First-principles data

Formula & Space group & System & Theory & Remark & Computed gap between the highest occupied and lowest unoccupied levels [eV] \\
\hline
ordered CdS$_{0.5}$Te$_{0.5}$ & P3m1, trigonal & aluminum dopant on a cadmium site ($\mathrm{Al_{Cd}}$) (next to 1 S and 3 Te), 25% Al & PW91 & - & 0.000 \\
SnSi$_{3}$CGe$_{3}$ & Cm, monoclinic & indium dopant on a tin site ($\mathrm{In_{Sn}}$), 1 in 4 & DFT (PBE) & - & 0.000 \\
Bi2TeI & R-3m & Br substituting for Te, 25% Br & PBE+D4 & - & 0.000 \\
Si$_{3}$C$_{5}$ & P$\bar{4}$3m, cubic & aluminum dopant on a carbon site ($\mathrm{Al_{C}}$) (next to 1 C), 1 in 40 & DFT (PBEsol) & doubtful: the moment doesn't fit the electron count, so bands are partly filled on this k-mesh & 0.000 \\